Simulation summary

Q: What does r2SCAN meta-GGA give for Cl substituting for Ir at the Σ5 (310)[001] symmetric tilt grain boundary in IrAl with the CsCl structure (Ir substitutional site, 0.8 Å off the boundary plane, 1 solute/0.85 nm²) (remark: not checked against measurements)?
A: The solute segregation energy, referenced to a substitutional site in bulk IrAl (negative values favour segregation) is -2.25 eV.